Simulation summary

With HISS, we obtain for a normal C-C bond near the interface between SiO2 and the polar faces of 4H-SiC (model 4) (1.1 Å into the 4H-SiC from interface 1, the Si face, (0001), of 4H-SiC against SiO2, at a site bonded to 1 C + 3 Si) (remark: one site in one model; one charge is only metastable; the same calculation in HSE06 missed its lab check) a defect level (0/-1) above EV of 4H-SiC of 4.67 eV, a defect level (0/-2) above EV of 4H-SiC of 4.44 eV and a defect level (-1/-2) above EV of 4H-SiC of 4.20 eV.
Calculations on a Si dangling bond (backed by three C) with N in place of the Si near the interface of Al2O3 on 4H-SiC(0001) (0.9 Å into the 4H-SiC from interface 1, the Si face, (0001), of 4H-SiC against Al2O3) with HSE06 (remark: one site in one model; one charge is only metastable; this method missed its lab check) yield a defect level (+2/+1) above EV of 4H-SiC of -0.26 eV.